First-principles data

(111)-oriented TiTa3Si2 surface (Cmmm)
functional: r2SCAN
surface energy: 2.62 J/m2